Computed values

We ran r2SCAN on Al2Ru3Sc (Cmmm) (remark: metallic, and in good metals electrons carry most of the heat) and found that its bulk over shear modulus is 2.23, its longitudinal sound speed is 6.13 km/s, its transverse sound speed is 3.25 km/s, its mean sound speed is 3.63 km/s, its Debye temperature is 445 K and its minimum lattice thermal conductivity is 1.2 W/(m K).